DFT results

LAK ΔSCF on r²SCAN geometries predicts that a Ga atom (neighbours O at 1.89, 1.90 and 1.92 Å; H at 1.54 Å; nearest metal Ga at 3.10 Å; 1.54 Å from the defect) at interstitial H (charge -1; as H on metal; nearest metals Ga at 1.5 Å, In at 2.5 Å, Ga at 2.8 Å, Ga at 2.9 Å and Ga at 3.2 Å) in amorphous ternary oxide containing indium and gallium in a mole ratio of 1 to 5 (remark: not checked against measurements; a learned potential made the glass; usually not the lowest form at this charge; without the cell's charged background, about 0.2 eV higher per unit of positive charge) has an EB(Ga 2p) − ⟨EB(Ga 2p, defect-free film)⟩ of -0.10 eV.
r2SCAN predicts that Be on Al's site next to O on As's site in zinc-blende AlAs (F-43m) (charge 0, C3v symmetry, local vibrational mode: the 7th highest of 7, 2-fold degenerate, in a phonon gap) has a KE(Al)/KE(mode) for Al at 1.93 Å from defect O (maximum over 3 such atoms) of 0.15, a KE(Al)/KE(mode) for Al at 1.93 Å from defect O (2nd highest ratio of 3 such atoms) of 0.15, a proportion of the vibrational mode's kinetic energy carried by an Al neighbour 1.93 Å away from the O of the defect (3rd greatest share of 3 such neighbours) of 0.15, a fraction of the mode's kinetic energy localized on the defect's O atom of 0.13, a largest single-atom fractional contribution to the kinetic energy of the mode among 3 nearby arsenic atoms of 0.05 and a squared amplitude of the normalised mass-weighted eigenvector on a nearby As atom (2nd largest value among 3 such atoms) of 0.05.
r2SCAN predicts that an In atom (bonded to 5 O and 1 H; to 6 O without the defect; 2.27 Å from the defect) at interstitial H (charge -1; as H on metal; nearest metals In at 1.8 Å, In at 2.3 Å, In at 2.4 Å, In at 3.6 Å and In at 3.7 Å) in amorphous ternary oxide containing indium and zinc in a mole ratio of 5 to 1 (remark: such values missed their lab check, which had only other elements; a learned potential made the glass; usually not the lowest form at this charge; includes a lasting rearrangement of the glass; the sign means little, as η is near 1) has a C_Q(¹¹⁵In) of 155 MHz and a η (EFG) of 0.99.
HISS gives interstitial N2 in amorphous Ga-Zn-O (Ga:Zn = 1:1) (average over void-adjacent sites, EF = EC, referenced to gas-phase N2) (remark: a learned potential made the glass; not checked against measurements; without dispersion) a ΔEf (charge 0) of 1.08 eV.
transition-state theory on r²SCAN+rVV10 predicts that the etch step (*O)3SiF + CF2(g) → (*O)2SiF-CF2-*O (CF2 inserting into the Si-O back bond) on amorphous SiO2 with 4.1 F per nm² (at a site with one Si that starts bonded to F at 1.56, O at 1.61, O at 1.62 and O at 1.64 Å, whose 1.62 Å bond breaks, 1.45 nm² cell) (remark: this method missed its lab check on barriers; one patch of a glass that a learned potential made; one site of one small amorphous model; the surface is metastable, as it has a lower form) has a log10 of the reaction rate per free site in s⁻¹ from the gas phase at 1 Torr and 25 °C of -5.0, a log10 of the reaction rate per free site in s⁻¹ from the gas phase at 1 Torr and 250 °C of -2.5, a log10 of the reaction rate per free site in s⁻¹ from the gas phase at 1 Torr and 600 °C of -1.0, a log10 of the rate constant in s⁻¹ for reaction from the adsorbed state at 25 °C of 0.4, a log10 of the rate constant in s⁻¹ for reaction from the adsorbed state at 250 °C of 4.9 and a log10 of the rate constant in s⁻¹ for reaction from the adsorbed state at 600 °C of 7.3.
PBEsol ΔSCF on HSE06 geometries predicts that a Si atom (bonded to 3 O at 1.60 to 1.65 Å and 1 Si at 2.58 Å; 1.4 Å from the defect's centre; 3.4 Å into the amorphous SiO2 from the interface) at an O vacancy (charge 0; 3.1 Å into the amorphous SiO2 from the interface) in a stack of amorphous Hf0.5Zr0.5O2 on an amorphous SiO2 substrate (remark: atoms' shifts narrowly missed their lab check; one small model of the interface; the frozen core made Si's shifts 12% too large in test molecules) has a ΔEB(Si 2p) relative to the same atom in the defect-free system of -0.56 eV, an initial-state contribution to the Si 2p core-level shift relative to the same atom without the defect of 0.04 eV and a Si 2p chemical shift due to final-state effects, relative to the same atom in the defect-free system of -0.60 eV.
r²SCAN ΔSCF gives a metal with a share of the trapped electrons at an O vacancy holding one H (charge -1; with two electrons trapped on metals) in amorphous In-Ga-Zn oxide (In:Ga:Zn = 3:1:2) (remark: not checked against measurements; a learned potential made the glass; most sites may ionize in a larger cell; some sites aren't minima in HSE06; most sites are probably less stable than at charge +1) a dispersion (1 s.d.) of gallium 2p core-level shifts among the 6 such sites occupied by gallium of 0.17 eV.
LAK on r²SCAN geometries predicts that an O atom (bonded to 2 In and 1 Ga; 3.75 Å from the defect) at an O vacancy holding one H (charge -1; as H on metal; the missing O was bonded to 2 In and 1 Ga; nearest metals In at 2.0 Å, In at 2.1 Å, Ga at 2.1 Å, Zn at 2.7 Å and Zn at 3.2 Å) in a-InGaZnO (In:Ga:Zn = 2:1:1) (remark: such values missed their lab check; a learned potential made the glass; it may ionize in a larger cell; metals trap two of the electrons, and in HSE06 such forms are almost never as stable as charge +1) has a nuclear quadrupole coupling constant C_Q of ¹⁷O of 4.63 MHz.